Simulation summary

At the OFR2 level, a Sn substitutional on Si in tantalum disilicide (P3_112) (1-in-18 replacement) (remark: doubtful: it includes the strain energy of another functional's geometry) shows a substitution energy of 1.6 eV.
At the r2SCAN level, a Li substitutional on Nb in A15 niobium stannide (1-in-24 replacement) shows a substitution energy of 0.5 eV.
According to PBEsol, a Sn substitutional on Ga in ScGaN2 (P3m1) (1-in-9 replacement) has a substitution energy of 1.9 eV.
At the LDA level, a Sn substitutional on Ga in CaZn3Ga (I4mm) (1-in-5 replacement) (remark: doubtful: it includes the strain energy of another functional's geometry) shows a substitution energy of 0.2 eV.
According to HSE06, an O substitutional on N (next to 4 Sc and 2 Zr) in Sc3ZrN4 (Cmmm) (1-in-16 replacement) has a substitution energy of -1.9 eV.
According to r²SCAN+SOC, a Cl substitutional on Se in Ti5Se4 (I4/m) (1-in-12 replacement) (remark: doubtful: it includes the strain energy of another functional's geometry) has a substitution energy of 0.7 eV.
At the r²SCAN+rVV10 level, a Sb substitutional on Mo in W3MoSe4Te4 (P-6m2) (1-in-4 replacement) shows a substitution energy of 3.8 eV.
According to HSE06, a Sb substitutional on S (site 1 of 3) in beta-indium sulphide (1-in-24 replacement) (remark: doubtful: it includes the strain energy of another functional's geometry) has a substitution energy of 2.8 eV.
At the r²SCAN-L level, a Sb substitutional on Ge in Mo4AlGeC2 (P-6m2) (1-in-4 replacement) (remark: doubtful: it includes the strain energy of another functional's geometry) shows a substitution energy of 0.9 eV.
At the PET-OMat-S+D3(BJ) (machine-learned potential) level, a Na substitutional on Mg in MgPt3O6 (Cmmm) (1-in-6 replacement) shows a substitution energy of 2.5 eV.
According to PBEsol, a Sr substitutional on Ca (13-fold site) in Ca4In2O (I4_1/amd) (1-in-16 replacement) has a substitution energy of 0.4 eV.
According to vdW-DF2, Zr substituting for Sr in Sr2CaInN (P4/mmm) (1 in 16) (remark: doubtful: it includes the strain energy of another functional's geometry) has a substitution energy of -0.8 eV.
According to HSE06, a Zr substitutional on Nb in HfNb2C3 (P-3m1) (1-in-8 replacement) has a substitution energy of -0.7 eV.
At the r²SCAN+rVV10 level, a Ta substitutional on vanadium (site 4 of 4) in HfV8Mo3 (P3m1) (1-in-24 replacement) shows a substitution energy of 0.6 eV.
At the LDA level, a Pt substitutional on Fe in rhombohedral BFO (1-in-8 replacement) (remark: doubtful: it includes the strain energy of another functional's geometry) shows a substitution energy of 2.4 eV.
At the PBEsol level, an Au substitutional on Pt (9-fold site) in HfPtAl (P-62c) (1-in-12 replacement) shows a substitution energy of 1.3 eV.